First-principles data

At the r2SCAN+rVV10 level, ZrPt2S2Te4 (P3m1) (at 1.5 GPa) shows a volume of 23.3 Å³/atom.
At the r²SCAN level, rubidium telluride (P4/nmm) shows a volume of 47.7 Å³/atom.